Within DFT-HSE06, a C–Ge defect pair (C_Al–Ge_Al) in alpha-alumina in R-3c (remark: C_Al–Ge_Al(-6) has rearranged away from the named sites; some electrons of C_Al–Ge_Al(-6) may be the host's own; C_Al–Ge_Al(-6) may not be converged; shallow levels aren't counted) is found to have a lowest stable charge of -6 e.